Calculated properties

| Compound | Symmetry | System | Method | Remark | Highest-frequency Γ mode without LO–TO splitting [cm-1] |
|---|---|---|---|---|---|
| ordered GaTe₀.₅Se₀.₅ | No. 186 | - | r2SCAN+D3(BJ) | without LO-TO splitting | 299 |
| beta-tin nitride | - | +1% biaxial strain parallel to (0001) | PET-MAD-S 1.6 (machine-learned potential) | without LO-TO splitting | 739 |